DFT results

TiTa₃C₄ (No. 65) | PBEsol | DOS within ~0.2 eV of EF: 0.301 states/eV per atom
ε-TiH2 (I4/mmm) | r²SCAN | DOS within ~0.2 eV of EF: 0.331 states/eV per atom | average vF: 2.797 10⁵ m/s | polycrystalline shear modulus in the Voigt-Reuss-Hill approximation: 24.27 GPa | aggregate Young's modulus Y (VRH): 69.05 GPa | second-order elastic constant C11: 238.7 GPa | second-order elastic constant C12: 108.0 GPa